compound	case	method	remark	smallest-magnitude principal value of the ¹⁷O hyperfine tensor [MHz]	principal component of A(¹⁷O) with the second-largest magnitude [MHz]	oxygen-17 hyperfine interaction tensor eigenvalue farthest from zero [MHz]	core-polarisation term of the isotropic ¹⁷O HFCC [MHz]
α-quartz silicon dioxide	Au_{Si} center, charge +1, spin 1, about C1 symmetry, nucleus: O with 2 Si at 1.59 to 1.63 Å, 4.06 Å from the atom with the most spin	HSE06 hybrid DFT	-	2.79	2.90	-11.6	3.97
monoclinic hafnium dioxide	Al_{Hf}–H_{i}, charge +1, spin 1/2, about C1 symmetry, nucleus: O with 3 Hf at 2.13 to 2.20 Å, with the most spin	HSE06 hybrid DFT	a lower, rearranged state exists	64.4	65.1	-285	99.9